Task: estimate the r²SCAN result for Nd4Si2O7Te2S in I41/amd.
Answer: modulus of rigidity (G) 50 GPa and Young modulus 129 GPa

Q: What does r²SCAN+rVV10 give for LiNbSeS in No. 160?
A: The volumetric mass density is 5.19 g/cm^3, the E$_{hull}$ (compound itself excluded from the hull) is 19 meV/atom and the cohesive energy of the solid is 4.91 eV/atom.